Simulation summary

* NaPuO5C (P6_3/mmc): r2SCAN+U Pu-projected spin moment magnitude from a calculation with spin-orbit coupling 2.33 μB
* Rh4HfSi2 (Pnma): DFT (r2SCAN) volume per atom 14.1 Å3/atom
* HgAl2O4 (I-4): DFT (r2SCAN) electric field gradient Vzz at O -5.92 ×10²¹ V/m², ηQ(O) 0.83, magnitude of the O quadrupole coupling constant 3.67 MHz, highest-frequency O NQR line 0.998 MHz
* SrMg4Ag (Pmma): DFT (r2SCAN) shear modulus of elasticity 20.0 GPa, tensile modulus 50.5 GPa, Poisson's ratio σ 0.26, density 3.11 g/cm^3, bulk modulus (K) 35.2 GPa, universal elastic anisotropy index 1.0
* HfMn6Al6 (Imm2): DFT (r2SCAN) ωp 1.77 eV, vF,rms 2.24 ×10⁵ m/s, product of electrical resistivity ρ and carrier mean free path λ 38.2 ×10⁻¹⁶ Ω m², lowest plasma frequency ωp 1.50 eV, largest principal value of ωp 2.04 eV, resistivity × MFP along the best axis 30.1 ×10⁻¹⁶ Ω m²
* C18H14N4O2 (P-1): hybrid DFT (HSE06) calculated band gap Eg 3.82 eV
* SnMnSr4O8 (P4/mmm): hybrid DFT (HSE06) max abs(m) in Mn atomic spheres 2.64 μB
* Ga2In5Sc4 (P2/m): DFT (r2SCAN) 11 component of the elastic stiffness tensor in Voigt notation 128 GPa, 12 component of the elastic stiffness tensor in Voigt notation 46.1 GPa, 13 component of the elastic stiffness tensor in Voigt notation 49.4 GPa, 22 component of the elastic stiffness tensor in Voigt notation 89.7 GPa, 23 component of the elastic stiffness tensor in Voigt notation 70.9 GPa, 33 component of the elastic stiffness tensor in Voigt notation 116 GPa
* Mo2Sr5P7 (P-1): r2SCAN+rVV10 electron DOS effective mass 1.6 m0, conduction-band effective DOS at room temperature 5e+19 cm⁻³, ΔE to next CB 0.12 eV, hole effective mass mp* 2.5 m0, mdh* 2.4 m0, effective valence band density of states (300 K) 9.3e+19 cm⁻³
* Ga3NiCa3Si2 (P-62m): DFT (r2SCAN) σ_abs/V for a small spherical nanoparticle in water at λ = 400–700 nm 15 μm²/μm³, σ_abs/V for a small spherical nanoparticle in water at λ = 700–1350 nm 4.4 μm²/μm³
* PtIrB (Fdd2): DFT (r2SCAN) density 17.6 g/cm^3
* Au3GeSb (C2/m): DFT (r2SCAN) reflectance (λ = 450 nm) 62 %, reflectance (λ = 550 nm) 65 %, reflectance (λ = 633 nm) 66 %, reflectance (λ = 650 nm) 66 %
* PtSbP (P2_1/c): DFT (r2SCAN) imaginary part of the interband dielectric function at 0.5 eV 2.8, imaginary part of the interband dielectric function at 0.75 eV 2.7, imaginary part of the interband dielectric function at 1 eV 3.9, imaginary part of the interband dielectric function at 1.25 eV 6.3, imaginary part of the interband dielectric function at 1.5 eV 14, imaginary part of the interband dielectric function at 2 eV 24
* Ga3RuZr3 (C2/m), Mössbauer hyperfine parameters of 99Ru: DFT (r2SCAN) Ru Mössbauer isomer shift with respect to ruthenium metal -0.21 mm/s, Mössbauer quadrupole coupling of ruthenium -0.30 mm/s, electric field gradient Vzz at Ru -3.82 ×10²¹ V/m², ηQ(Ru) 0.57
* Ta12O29 (C2/m): DFT (r2SCAN) Bader partial charge averaged over Ta sites 2.96 e, Bader partial charge averaged over O sites -1.22 e
* Ca2Pd2Sn (Immm): DFT (r2SCAN) volume per atom 22.9 Å3/atom